Task: estimate the HSE06 result for Ru₂Co₂Ni in P2/m, monoclinic (-2% (001) biaxial strain) (remark: doubtful).
Answer: volume 12 A^3/atom